{"compound": "TaSn₃S₈", "space_group": "C2/m, no. 12", "system": "isolated sheet, 2 layers", "method": "r2SCAN+D3(BJ)", "cleaving energy [J/m2]": 0.31}
{"compound": "WMoSSe₃", "space_group": "P2/m, no. 10", "system": "isolated sheet, 1 layer", "method": "rVV10", "cleaving energy [J/m2]": 0.46}
{"compound": "WMo2SSe5", "space_group": "Cm", "system": "sheet, 2 layers", "method": "r2SCAN+D3(BJ)", "cleaving energy [J/m2]": 0.46}
{"compound": "In2S3", "space_group": "Cmc21", "system": "sheet, 1 layer", "method": "HSE06+D3", "cleaving energy [J/m2]": 0.23}
{"compound": "Na₂TcI₆", "space_group": "R3̄, no. 148", "system": "isolated sheet, 1 layer", "method": "r2SCAN+rVV10", "cleaving energy [J/m2]": 0.27}
{"compound": "Ge₂ZrF₈", "space_group": "C2/m, no. 12", "system": "isolated sheet, 2 layers", "method": "rVV10", "cleaving energy [J/m2]": 0.28}
{"compound": "HBiSe₂O₆", "space_group": "Cc, no. 9", "system": "isolated sheet, 1 layer", "method": "HSE06+D3", "cleaving energy [J/m2]": 0.21}
{"compound": "ZrS₂", "space_group": "R3̄m, no. 166", "system": "isolated sheet, 3 layers", "method": "vdW-DF3-opt1", "cleaving energy [J/m2]": 0.29}